Computed values

Ba3CaFe2Se9 (P3m1) by DFT (PBEsol) (remark: not the ground state) → net spin moment 0.00 μB/atom
LaCoP (I41md), on the lattice of LaRhP by HSE06 hybrid DFT → net spin moment 0.33 μB/atom
ErPtBi (F-43m), under biaxial strain of +2% in the (001) plane by LDA+U+SOC → net spin moment 0.94 μB/atom
MoPt2Se4Te2 (P-3m1) by DFT (PBEsol) → net spin moment 0.00 μB/atom
Fe2PtPd (P4/mmm), under biaxial strain of +1.6% in the (001) plane by DFT (PBEsol) → net spin moment 1.66 μB/atom
TiGe (Imm2), on the lattice of SnGe by HSEsol → net spin moment 0.75 μB/atom
NiRe2O8 (nickel(II) perrhenate) (P-3m1), under biaxial strain of +3% in the (0001) plane by LDA+U → net spin moment 0.18 μB/atom
Cs2RuClBr5 (I4mm) by optB88-vdW → net spin moment 0.22 μB/atom